DFT results

r2SCAN+rVV10 run on Fe-substituted wurtzite GaN (4.17% cation-site substitution), stress-free, single Ga46Fe2N48 special quasirandom structure, lowest-barrier path found without constraints for polarization reversal in 48 formula units (remark: not checked against measurements) finished: switching barrier = 123.3 meV per formula unit